Simulation summary

Compound & Space group & System & Method & Lattice thermal conductivity (a) [W/(m K)] & Lattice thermal conductivity (b) [W/(m K)] & Lattice thermal conductivity (c) [W/(m K)] \\
\hline
MgAl2Te4 & I-42m, tetragonal & at T = 300 K & r2SCAN+rVV10 & 9.2 & 9.2 & 3.9 \\